According to r²SCAN+rVV10, K$_{2}$Rb$_{2}$OCl$_{2}$ (space group I4/mmm) has an electron effective mass of 0.47 electron masses.
According to DFT (r2SCAN), FeAsSe (space group P21) has an electron effective mass of 3.90 electron masses.
At the r²SCAN+rVV10 level, AuRbPo (space group Pmma) shows an electron effective mass of 0.33 electron masses.
According to DFT (r2SCAN), SrCmAtO$_{6}$ (space group P$\bar{3}$1c) has an electron effective mass of 0.88 electron masses.